r2SCAN meta-GGA gives CaC2-type LuC2 (I4/mmm) a Tc (μ* = 0.10) of 4.9 K and a Tc (μ* = 0.16) of 2.2 K.